Calculated properties

Be2Zn3Se2Te3 (R3m); PBEsol+U; mean electron effective mass: 0.13 electron masses